According to r2SCAN with HSE06 band edges, an Y3Si5/CdZnTe2 (001) Schottky contact (remark: this method failed a lab check: a barrier's change between two contacts on one III–V crystal; this method failed a lab check: a barrier's change between two nitrides or other such compounds on Si or Ge) has an Ec − EF at the interface of 0.20 eV and an EF − Ev at the interface of 1.27 eV.
At the DFT-r2SCAN level, P in place of Si at the interface of Pt2Si(001) on Si(001) (1.69×10¹⁴ per cm²) (remark: the Fermi level reaches a band edge; an idealized interface; this method failed its lab check) shows an electron SBH of -0.02 eV and a Schottky barrier height for holes of 0.80 eV.
At the r2SCAN with HSE06 band edges level, an OsO2/CdSe (0001) Schottky contact (remark: this method failed its lab check) shows an Ec − EF at the interface of 0.64 eV and an EF − Ev at the interface of 0.78 eV.
At the r2SCAN with HSE06 band edges level, a PdCu/SiGe (110) Schottky contact (remark: this method failed its lab check) shows an Ec − EF at the interface of 0.76 eV and an EF − Ev at the interface of 0.27 eV.
According to r2SCAN+rVV10 with HSE06 band edges, Fm-3m NbC(100) on P42/nmc Zn3P2(001) (remark: this method failed a lab check: a barrier's change between two metals on one substrate) has an Ec − EF at the interface of 1.07 eV and an EF − Ev at the interface of 0.11 eV.
According to r2SCAN+rVV10 with HSE06 band edges, the interface between Nb (110) and HfO2 (101) (tetragonal zirconia structure) has an Ec − EF at the interface of 1.88 eV.
According to DFT-HSE06, Pt in place of Er at the interface of Er3Si5(0001) on Si(111) (1.3×10¹⁴ per cm²) (remark: another sort of site lies lower; an idealized interface; the same calculation in r2SCAN failed its lab check) has an electron SBH of 0.36 eV and a Schottky barrier height for holes of 0.79 eV.
At the r2SCAN with HSE06 band edges level, Rh2Si on Si(110), with segregated Sc (remark: this method failed its lab check) shows an Ec − EF at the interface of 0.60 eV and an EF − Ev at the interface of 0.52 eV.
According to r2SCAN with hybrid band edges, the a-TaO1.52N0.65/Si3Ge interface (remark: a learned potential made the glass; this method failed its lab check) has a conduction band discontinuity (TaO1.52N0.65 minus Si3Ge) of 0.237 eV and a valence band discontinuity (barrier for holes from Si3Ge into TaO1.52N0.65) of 2.66 eV.
According to r2SCAN with HSE06 band edges, a VPd3/GaN (000-1) Schottky contact (remark: this method failed its lab check) has an Ec − EF at the interface of 1.49 eV and an EF − Ev at the interface of 1.66 eV.
At the r2SCAN+rVV10 with HSE06 band edges level, I4/m Ti4O5(100) on R-3m SmSI(0001) (remark: this method failed a lab check: a barrier's change between two metals on one substrate; 4f levels left out) shows an Ec − EF at the interface of 0.33 eV and an EF − Ev at the interface of 2.84 eV.
At the r2SCAN+rVV10 with HSE06 band edges level, the interface between Ru (0001) and GaN (10−10) (wurtzite type) shows an Ec − EF at the interface of 1.45 eV. In experiments on Ru on GaN, the Schottky barrier for electrons is 0.73 eV (n-type, Pt/Ru bilayer contact, I-V).